Computed values

Formula, Symmetry, Case, Method, Remark, a_iso(⁶⁷Zn) [MHz], ⁶⁷Zn anisotropic hyperfine constant b (A∥ = a + 2b) [MHz]
wurtzite ZnO, P63mc, "Li on Zn's site next to Li on Zn's site, charge -1, spin 1/2, about C1 symmetry, nucleus: Zn with 4 O at 1.94 to 1.99 Å, 1.99 Å from the atom with the most spin", HSE06, the isotropic part lacks core polarization, -19.3, 2.17